Calculated properties

Crystal  Symmetry  Case  Theory  Remark  Result
Ta2WO8  P1  on the lattice of V2WO8  GGA-PBEsol  -  threshold energy for strong absorption (10 per micrometer) 3.175 eV; reflectance (589 nm) 19.40 %; refractive index at a wavelength of 589 nm 2.573; extinction coefficient at 589 nm 0.063; refractive index at a wavelength of 193 nm 1.950; extinction coefficient at 193 nm 1.591
2H-WTe$_{2}$  -  ε_[11$\bar{2}$0] = -1.5%, uniaxial  r2SCAN+rVV10  doubtful  threshold energy for strong absorption (10 per micrometer) 1.492 eV
Al$_{4}$GaP$_{4}$As  R3m  -  revPBE0  -  threshold energy for strong absorption (10 per micrometer) 4.635 eV; reflectance (589 nm) 21.53 %; refractive index at a wavelength of 589 nm 2.732; extinction coefficient at 589 nm 0.000; refractive index at a wavelength of 193 nm 3.049; extinction coefficient at 193 nm 3.585
cubic NO2  Im-3  -  DD-r2SCANH  -  threshold energy for strong absorption (10 per micrometer) 7.676 eV; reflectance (589 nm) 6.141 %; refractive index at a wavelength of 589 nm 1.659; extinction coefficient at 589 nm 0.000; refractive index at a wavelength of 193 nm 2.038; extinction coefficient at 193 nm 0.003
GaAlO3  Pnma  -  HSE06 hybrid DFT  -  threshold energy for strong absorption (10 per micrometer) 5.729 eV; reflectance (589 nm) 9.194 %; refractive index at a wavelength of 589 nm 1.870; extinction coefficient at 589 nm 0.000; refractive index at a wavelength of 193 nm 2.132; extinction coefficient at 193 nm 0.259
magnesium lead oxide Mg$_{2}$PbO$_{4}$  C2/m  -  CAM-B3LYP  -  threshold energy for strong absorption (10 per micrometer) 6.133 eV; reflectance (589 nm) 7.887 %; refractive index at a wavelength of 589 nm 1.781; extinction coefficient at 589 nm 0.000; refractive index at a wavelength of 193 nm 2.180; extinction coefficient at 193 nm 0.255
Cu3AgZn2Si2Te8  C2  +1% biaxial strain in the (010) plane, other dimensions held  HSE06 hybrid DFT  -  threshold energy for strong absorption (10 per micrometer) 1.816 eV; reflectance (589 nm) 32.34 %; refractive index at a wavelength of 589 nm 3.426; extinction coefficient at 589 nm 0.815; refractive index at a wavelength of 193 nm 1.971; extinction coefficient at 193 nm 2.247
In3Ga5P5As3  Pmm2  -  r2SCAN meta-GGA  -  threshold energy for strong absorption (10 per micrometer) 2.315 eV; reflectance (589 nm) 33.69 %; refractive index at a wavelength of 589 nm 3.740; extinction coefficient at 193 nm 2.780
Zn$_{2}$Pb$_{2}$SeTe$_{3}$  P$\bar{4}$m2  pressure: 1.5 GPa  EV93  -  threshold energy for strong absorption (10 per micrometer) 1.901 eV; reflectance (589 nm) 37.62 %; refractive index at a wavelength of 589 nm 3.931; extinction coefficient at 589 nm 0.944; refractive index at a wavelength of 193 nm 1.450; extinction coefficient at 193 nm 1.763
Au4TeSeS6  P1  -  HSE12  -  threshold energy for strong absorption (10 per micrometer) 2.393 eV; reflectance (589 nm) 30.74 %; refractive index at a wavelength of 589 nm 3.488; extinction coefficient at 589 nm 0.039; refractive index at a wavelength of 193 nm 2.070; extinction coefficient at 193 nm 1.536
pyrochlore Sn$_{2}$Bi$_{2}$O$_{7}$  Fd$\bar{3}$m  -  TASK  -  threshold energy for strong absorption (10 per micrometer) 4.875 eV; reflectance (589 nm) 13.76 %; refractive index at a wavelength of 589 nm 2.179; extinction coefficient at 589 nm 0.000; refractive index at a wavelength of 193 nm 2.756; extinction coefficient at 193 nm 1.294
NbLaSrBaO$_{6}$  Cm  -  evGW0@r2SCAN  -  threshold energy for strong absorption (10 per micrometer) 5.698 eV; reflectance (589 nm) 11.71 %; refractive index at a wavelength of 589 nm 2.041; extinction coefficient at 589 nm 0.000; refractive index at a wavelength of 193 nm 2.895; extinction coefficient at 193 nm 1.182